Simulation summary

Within r²SCAN molecular dynamics, one impact of a neutral 50 eV Ar atom on chlorinated monoclinic HfO₂(-111) with 2.3 terminal Cl per nm² and 6.9 bridging Cl per nm² (polar angle 0°, aim offset 0.1 Å from the middle of the largest open gap between the top atoms, incoming line 0.14 Å from O (0.6 Å below top) and 1.89 Å from Hf (0.1 Å below top), 0 K substrate, depths below the host's highest atom, negative above it) (remark: one trajectory, not a mean) is found to have an instantaneous projectile kinetic energy (t = 26.9 fs) of 33.62 eV, an instantaneous projectile kinetic energy (t = 30.2 fs) of 23.16 eV, an instantaneous projectile kinetic energy (t = 62.5 fs) of 7.08 eV, an instantaneous projectile kinetic energy (t = 102.2 fs) of 1.95 eV, an instantaneous projectile kinetic energy (t = 207.8 fs) of 1.79 eV and an instantaneous projectile kinetic energy (t = 330.8 fs) of 0.42 eV.

Within r²SCAN molecular dynamics, one impact of a neutral 25 eV Ar atom on rearranged form of amorphous SiO2 with F (incident along the normal, aimed at a point 0.1 Å from the highest Si atom, on a line that passes 0.89 Å from F 0.8 Å above the top and 0.10 Å from Si 0.4 Å below the top, slab at 0 K, depths below the host's highest atom, negative above it) (remark: one trajectory, not a mean; a learned potential made the glass) is found to have an instantaneous projectile kinetic energy (t = 42.8 fs) of 1.88 eV, an instantaneous projectile kinetic energy (t = 62.5 fs) of 2.66 eV, an instantaneous projectile kinetic energy (t = 80.1 fs) of 2.92 eV and an instantaneous projectile kinetic energy (t = 97.7 fs) of 2.92 eV.